C15 TiCo2 (space group Fd-3m), Mo substituting for Co, 1 in 16 / r2SCAN+rVV10 / energy of substitution: 0.4 eV
Ta<sub>5</sub>MoIr<sub>6</sub> (space group Pm, monoclinic) / MACE-MPA-0 (machine-learned potential) / polycrystalline transverse sound velocity: 2.294 km/s / elastic-constant Debye temperature T<sub>D</sub>: 304.8 K
TiIrCuAl (space group F-43m, cubic), neutral copper-on-aluminum antisite defect, 32-atom simulation cell, with respect to the elemental phases / r2SCAN+SOC / E<sub>f</sub>: 1.6 eV
VFeF6 (space group R-3), Ni substituting for Fe, 1 in 4 / r2SCAN+rVV10 / total spin magnetic moment of the cell: 10 μ_B / largest atomic spin magnetic moment: 4.091 μ_B
SnZrBr<sub>6</sub>(11-20) surface (space group R-3, rhombohedral), t<sub>film</sub> = 17.1 Å / DFT (PBEsol) / specific surface energy: 0.2 J/m²
MoNiCu<sub>2</sub>(110) surface (space group P4mm, tetragonal), t<sub>film</sub> = 5.5 Å / DFT (r2SCAN) / specific surface energy: 2.4 J/m²
BaZn2SiGeO7 (space group P21/m) / MACE-MPA-0 (machine-learned potential) / formation enthalpy: -2.3 eV atom⁻¹
Ca<sub>4</sub>Zn<sub>2</sub>Cd<sub>2</sub>AsP<sub>3</sub> (space group Pm, monoclinic) / MACE-MPA-0 (machine-learned potential) / volume per atom: 24 Å3/atom
ordered Hf<sub>0.5</sub>Ti<sub>0.5</sub>Br<sub>3</sub> (space group P-31m, trigonal) / SCAN (remark: doubtful) / largest atomic spin magnetic moment: 0.943 μ_B
ordered GaAs<sub>0.375</sub>Sb<sub>0.625</sub> (space group P1, triclinic), neutral vacant arsenic site (site 1 of 3), supercell of 32 atoms / DFT (r2SCAN) / average outward relaxation of the first-neighbor shell around the defect: -0.185 angstrom / maximum atomic displacement in the host lattice: 0.806 angstrom
Mg3AlPb11S15 (space group Cm) / rev-vdW-DF2 / computed widest gap in the density of states around E<sub>F</sub>: 0.697 eV / computed energy of the lowest unoccupied state relative to the highest occupied state: 0.000 eV
lithium indium pyrophosphate (LiInP<sub>2</sub>O<sub>7</sub>) (space group P2<sub>1</sub>, monoclinic), neutral interstitial lithium, 44-atom simulation cell, with respect to the elemental phases / DFT (PBEsol) / E<sub>f</sub>: -0.6 eV